When substitutional Te on the S site (Te_S) in Nb2SC MAX phase (P6_3/mmc) (sublattice concentration 1/8) is calculated with PET-OMAD-S (machine-learned potential), the ΔE_sub is 2.31 eV.